Computed values

compound; space group; system; theory; calculated band gap [eV]; expt.
ordered AlP0.5Sb0.5; #26; +0.5% biaxial strain parallel to (001); HSE06; 1.45; -
Ba3STe2; I4/mmm; -; HSE06; 2.24; -
As4O7; #2; -; HLE17; 2.89; -
ordered In0.5Al0.25Ga0.25As0.5Sb0.5; #6; +3% biaxial strain parallel to (001); HSE06; 0.21; -
Ba3TaN3; #63; -; HSE12s; 1.02; -
RhTaO4; #65; -; LDA; 0.00; -
Mg2Cd2S3Se; P3m1; -; HSE06; 2.35; -
KBrF; #139; -; AM05; 2.06; -
ordered Ga0.25Al0.75Sb0.25As0.75; #160; -; TPSS; 0.56; -
HgBe3Se3Te; P3m1; -; r2SCAN+rVV10; 0.00; -
ordered KMgSb0.5P0.5; #99; superlattice with 1/1 periodicity; r2SCAN; 1.66; -
WGeSi; Cmmm; -; HSE06; 0.00; -
KIrSe2; #166; -; WC; 0.83; -
CsK2TeH; #123; -; r2SCAN0+SOC; 3.67; -
FeGa2S4; #111; at the lattice parameters of FeGa2Se4; LAK; 0.41; -
Na3In2GaO6; #162; uniaxial ε_[0001] = +2%, ε⊥ = 0; HSE06; 3.66; -
BeAg2SnO4; #82; at the lattice parameters of BeAg2GeO4; HSE06; 1.36; -
Ta2HfVN4; #99; -; PBEsol; 0.00; -
GeF4; #217; at 1 GPa; vdW-DF3-opt1; 4.93; -
Al4PAs3; Amm2; at 4 GPa; HSE06; 1.89; -
MgHfIrGa; F-43m; -; r2SCAN; 1.24; -
ordered Ta0.5Nb0.5As0.5Sb0.5; #7; -; HISS; 0.00; -
InAlN2; Pmc21; -1.6% biaxial strain in the (010) plane; HSE03; 2.35; Al0.5In0.5N (alloy, wurtzite, P63mc): optical gap = 2.56 eV (film, sputtered on sapphire, degenerate n-type 10^20-10^21 cm-3, Burstein-Moss shifted)
TaNb2B6; R-3m; -; HSE06; 0.00; -